Calculated properties

r²SCAN on r²SCAN+rVV10 geometries predicts that a surface Ir atom (bonded to O and 9 Ir, and to Zn of the adsorbate; 1.2 Å below the adsorbate-free surface's top heavy atom; one of 3 alike) beside reacted ZnMe2 (split into CH3Zn (on Ir) and CH3 (on Ir)) on 0.25 ML O(fcc)/Ir(111)-(2×2) (surface coverage 0.98 nm⁻²) (remark: other products may be lower) has a ground-state q_Bader(Ir) of 0.12 e and a QTAIM charge of Ir in the presence of the core hole, including the hole's charge of -0.03 e.